Computed values

Compound	Space group	Method	Result
AgHg2GaTe4	I-42m	hybrid DFT (HSE06)	computed bandgap energy 0.55 eV
ordered In0.75Al1.25O3	Ia-3d, no. 230	HSE06+D3	magnetic moment 0.00 μB per atom